DFT results

With DFT (PBEsol), we obtain for monoclinic Ag2NaInBr4 in No. 10 (remark: doubtful) a hole effective mass (harmonic mean over directions) of 0.413 mₑ.
With DFT (PBEsol), we obtain for Cs2Li3AgCl4I2 in P1 a hole effective mass (harmonic mean over directions) of 1.704 mₑ, a Hill-averaged shear modulus G_H of 3.57 GPa, a Hill-averaged Young's modulus of 9.40 GPa, a highest Γ-point phonon frequency of the simulation cell of 478.0 cm^-1, an excess enthalpy over a mechanical mixture of P21/m CsLi2Cl2I and P21/m CsAg2Cl2I of 1.447 meV per atom and a Poisson's ratio (Hill) of 0.316.
With DFT (r2SCAN), we obtain for rhombohedral Mg7S5SeTe in No. 160 a hole effective mass (harmonic mean over directions) of 0.354 mₑ.
With r2SCAN+D3(BJ), we obtain for SrNa6F8 in R-3 (remark: doubtful) a hole effective mass (harmonic mean over directions) of 2.781 mₑ.
With DFT (PBEsol), we obtain for tetragonal NaGaGeO4 in No. 82 a hole effective mass (harmonic mean over directions) of 2.692 mₑ, a Hill-averaged shear modulus G_H of 22.76 GPa, a Hill-averaged Young's modulus of 58.80 GPa, a c11 of 89.13 GPa and a c12 of 31.87 GPa.
Calculations on trigonal SrSc2TiO6 in No. 164 with DFT (PBEsol) (remark: doubtful) yield a hole effective mass (harmonic mean over directions) of 1.481 mₑ.
With TASK, we obtain for trigonal LaTiBiO6 in No. 149 (remark: doubtful) a hole effective mass (harmonic mean over directions) of 4.633 mₑ.
Calculations on trigonal ordered Cs1.5K0.5Mo0.5W0.5O4 in No. 156 with rSCAN (remark: doubtful) yield a hole effective mass (harmonic mean over directions) of 5.448 mₑ.
With DFT (PBEsol), we obtain for Sc2Se3 in C2/m a hole effective mass (harmonic mean over directions) of 0.291 mₑ, a Hill-averaged shear modulus G_H of 35.64 GPa, a Hill-averaged Young's modulus of 87.18 GPa, a relative total energy (R-3 phase taken as zero) of -22.07 meV per atom and a Poisson's ratio (Hill) of 0.223.
With MVS, we obtain for rhombohedral TlSnBr3 in No. 148 a hole effective mass (harmonic mean over directions) of 0.711 mₑ.
With DFT (r2SCAN), we obtain for monoclinic CaCdZnS3 in No. 8 a hole effective mass (harmonic mean over directions) of 0.712 mₑ.
With DFT (PBEsol), we obtain for orthorhombic RbBa2TaO5 in No. 71 (remark: doubtful) a hole effective mass (harmonic mean over directions) of 2.790 mₑ.
With LAK, we obtain for rhombohedral ScSbO3 in No. 160 (remark: doubtful) a hole effective mass (harmonic mean over directions) of 1.837 mₑ.
Calculations on In2AlP2As in P3m1 with rSCAN yield a hole effective mass (harmonic mean over directions) of 0.211 mₑ.
Calculations on tetragonal ordered Li0.5Rb0.5NaS in No. 99 with SOGGA11 (remark: doubtful) yield a hole effective mass (harmonic mean over directions) of 1.580 mₑ.
Calculations on K2CdTiO4 in I-4 with DFT (r2SCAN) (remark: doubtful) yield a hole effective mass (harmonic mean over directions) of 6.502 mₑ.
With DFT (PBEsol), we obtain for orthorhombic CsRbPdCl4 in No. 47 (remark: doubtful) a hole effective mass (harmonic mean over directions) of 4.153 mₑ.
Calculations on KTlZn2F6 in Fm-3m with optB88-vdW (remark: doubtful) yield a hole effective mass (harmonic mean over directions) of 1.488 mₑ.
Calculations on triclinic SrAl2Ga2S7 in No. 2 with DFT-LDA (remark: doubtful) yield a hole effective mass (harmonic mean over directions) of 1.014 mₑ.
Calculations on trigonal SrBe2P2 in No. 164 with DFT (r2SCAN) yield a hole effective mass (harmonic mean over directions) of 0.285 mₑ.
With DFT (r2SCAN), we obtain for orthorhombic ordered In0.8Ga0.2As0.8P0.2 in No. 44 (remark: doubtful: the gap is so narrow that the bands may be inverted) a hole effective mass (harmonic mean over directions) of 0.059 mₑ.
With DFT-LDA, we obtain for monoclinic ordered Mg0.5Cd0.5Se0.5Te0.5 in No. 9 a hole effective mass (harmonic mean over directions) of 0.280 mₑ.
Calculations on monoclinic ordered LiIn0.5Ga0.5SeTe in No. 5 with DFT (PBEsol) yield a hole effective mass (harmonic mean over directions) of 0.373 mₑ, a Hill-averaged shear modulus G_H of 13.58 GPa, a Hill-averaged Young's modulus of 35.60 GPa, a Poisson's ratio (Hill) of 0.311 and a polycrystalline longitudinal sound velocity of 3.267 km/s.
With rSCAN, we obtain for double perovskite Ba2MgTeO6 (remark: doubtful) a hole effective mass (harmonic mean over directions) of 1.267 mₑ.
With r2SCAN+D3(BJ)-ATM, we obtain for orthorhombic ordered SrS0.25Se0.75 in No. 47 a hole effective mass (harmonic mean over directions) of 0.488 mₑ and a highest Γ-point phonon frequency of the simulation cell of 212.7 cm^-1.
With mTASK, we obtain for trigonal LaHfSbO6 in No. 149 (remark: doubtful) a hole effective mass (harmonic mean over directions) of 2.480 mₑ.
Calculations on FrLi3S2 in P-3m1 with BLYP+D4+SOC yield a hole effective mass (harmonic mean over directions) of 2.831 mₑ, a Hill-averaged shear modulus G_H of 4.11 GPa, a Hill-averaged Young's modulus of 10.55 GPa, a c11 of 15.35 GPa and a c12 of 7.13 GPa.
Calculations on monoclinic K2SnSeTe in No. 11 with r2SCAN+rVV10 yield a hole effective mass (harmonic mean over directions) of 0.418 mₑ.
With DFT (r2SCAN), we obtain for tetragonal ordered RbMgP0.5As0.5 in No. 99 a hole effective mass (harmonic mean over directions) of 0.705 mₑ.
With DFT (PBEsol), we obtain for tetragonal Ca3Ga2O6 in No. 139 a hole effective mass (harmonic mean over directions) of 1.041 mₑ, a Hill-averaged shear modulus G_H of 44.57 GPa, a Hill-averaged Young's modulus of 120.4 GPa, a c11 of 184.8 GPa and a c12 of 171.2 GPa.
With WC, we obtain for Sn3AsO4F3 in R3 a hole effective mass (harmonic mean over directions) of 1.599 mₑ.
Calculations on monoclinic Sr2Nb2O7 (strontium pyroniobate) in No. 12 with DFT (PBEsol) (remark: doubtful) yield a hole effective mass (harmonic mean over directions) of 1.772 mₑ.